formula  symmetry  case  method  remark  result  experimental value
(10-10) Al<sub>6</sub>SbP<sub>2</sub>As<sub>3</sub> surface  P31m  6.0 Å film  PBE  -  computed minimum direct energy gap 1.113 eV  -
antifluorite Na<sub>2</sub>S  Fm-3m  -  HSE06@PBE  -  computed bandgap 3.39 eV  -
(11-20) WC-type TaN surface  -  4.4 Å film  PBE  -  average nearest-neighbor distance 2.118 angstrom; z<sub>max</sub> − z<sub>min</sub> of the slab's atomic positions 2.785 angstrom; separation of the closest pair of atoms 2.072 angstrom  -
ZrO2  P42/nmc  (100) surface, 5.4 Å film  PW91  -  computed bandgap 2.55 eV  bulk ZrO2 (tetragonal, P42/nmc): band gap = 5.8 eV
HfTa2C3  P-3m1  (10-10) surface, 11.0 Å film  PBEsol  -  surface formation energy 4.06 J m⁻²  -
ordered Sc<sub>0.25</sub>In<sub>0.75</sub>N  Pm-3m  -  MS2  -  isotropic shear modulus μ (Hill approximation) 108.5 GPa; E<sub>VRH</sub> 272.2 GPa; enthalpy of mixing ΔH<sub>mix</sub> from the Fm-3m end members InN and ScN 41.25 meV/atom; Poisson's ratio from the Hill-averaged bulk and shear moduli 0.254; longitudinal sound speed in the polycrystalline material 6.627 km s⁻¹; polycrystalline transverse sound velocity 3.804 km s⁻¹  -
TiPt<sub>8</sub>  I4/mmm  Ti<sub>Pt</sub><sup>×</sup> (next to 11 Pt and 1 Ti), 27-atom cell, Pt-rich  PET-OMat-S (machine-learned potential)  -  ΔE<sub>f</sub> 1.56 eV  -
EuVSe4  I41/amd  -  PBEsol  -  a 9.457 angstrom; lattice parameter c 7.522 angstrom; theoretical density 5.122 g/cm³; average nearest-neighbor distance 2.363 angstrom; average nearest-neighbor distance around Eu (CN = 8) 3.009 angstrom  -
(010) ordered Si<sub>0.5</sub>Ge<sub>0.5</sub> surface  Ama2  22.2 Å film, hydrogen-capped  PBE0@PBE  -  computed minimum direct energy gap 1.894 eV  -
ordered LaGa<sub>0.5</sub>Al<sub>0.5</sub>O<sub>3</sub>  C2/m  Vac<sub>Ga</sub><sup>×</sup>, 40-atom cell  LDA  -  total magnetization of the cell 2.951 μ_B; maximum atom-resolved spin moment 0.238 μ_B  -
GeBiSbTe2Se2  -  ultrathin sheet  PBE  doubtful: the cell and its end members may not have kept one structure  mixing enthalpy ΔH<sub>mix</sub> with respect to GeBiSbTe<sub>4</sub> and GeBiSbSe<sub>4</sub> in the same 2D structure 17.84 meV/atom  -
HfTiSi2C4  P3m1  (11-20) surface, 8.1 Å film  rev-vdW-DF2  doubtful: it includes the strain energy of another functional's geometry  surface formation energy 1.81 J m⁻²  -